First-principles data

Formula  Symmetry  Case  Functional  Calculated minimum direct band gap [eV]
Na2ZrF6  #189  -  r2SCAN+D3(BJ)-ATM  7.568
TiGeO4  Cmmm  at 10 GPa  mBJ  2.575
Mg2SeTe  #122  -  r2SCAN  3.006
Ga3P2As  #156  -  LDA (VWN)  1.050
ZnZrO3  #148  -  PBE0  6.447
MgHg2ZnS4  #156  -  MS-PBEl  0.679
MgCd4SSe4  #160  at the lattice parameters of MgZn4SSe4  HSE06  2.181
HfOTe  P4/nmm  -  r2SCAN  1.531